DFT results

When Ti₂CN [Imm2] is calculated with DFT-PBE, the lattice constant a is 2.966 Å, the lattice constant b is 5.414 Å and the lattice constant c is 5.141 Å.
When a neutral Se vacancy (next to 1 Cd and 3 Hg) in Cd₃Hg₂Se₂Te₃ [Cm] (supercell size: 30 atoms, reference: pure elements) is calculated with DFT-PBEsol, the formation energy is 1.4 eV.
We ran DFT-PBEsol on CdZnSeTe(11-20) [P3m1] (8.6 Å thick film) and found that its electron affinity is 3.9 eV.
When the (010) surface of lautite (CuAsS) [Pnma] (3.8 Å thick film) is calculated with DFT-PBEsol, the surface energy is 0.4 J/m2.
We ran SevenNet-l3i5 (machine-learned potential) on substitutional As on the O site in hafnium(IV) silicate (HfSiO₄) [I4₁/amd] (1 of 24 replaced) and found that its substitution energy is 8.9 eV.
When a neutral B vacancy (site 2 of 2) in GaAl3B2N6 [Cm] (36-atom cell, from the pure elements) is calculated with DFT-PBE (remark: doubtful: it includes the strain energy of another functional's geometry), the formation energy is 7.0 eV.
When the (001) surface of Co3Se4 [C2/m] (10.6 Å film) is calculated with rSCAN (remark: doubtful), the work function is 5.1 eV.
When orthorhombic palladium monogermanide is calculated with DFT (LDA), the density of states within about 0.2 eV of the Fermi level is 0.259 states/eV per atom.
We ran DFT-r2SCAN on Ge₃Si₃N₈ [Pm] and found that its calculated widest gap near the Fermi level is 3.555 eV and its calculated gap between filled and empty levels is 3.555 eV.
When WSn₂(0001) [P6₂22] (7.5 Å thick film) is calculated with DFT-PBE, the work function is 4.3 eV.
When FeCu [P4/mmm] is calculated with DFT-PBEsol, the volume is 11 Å³/atom.
We ran PET-OMat-S (machine-learned potential) on CoNiGeSi [P2₁] and found that its formation energy is -0.3 eV/atom.